| crystal | symmetry | method | remark | energy of mixing ΔE$_{mix}$ (reference states: GaAl$_{3}$B$_{2}$P$_{6}$ and GaAl$_{3}$B$_{2}$As$_{6}$, both in space group Cm) [meV/atom] |
|---|---|---|---|---|
| Al3 As5 B2 Ga1 P1 | Cm, No. 8 | WC | doubtful: it includes the strain energy of another functional's geometry | 17.99 |
| Al3 As4 B2 Ga1 P2 | Cm, No. 8 | PBE+D3(BJ)+SOC | doubtful: it includes the strain energy of another functional's geometry | 3.523 |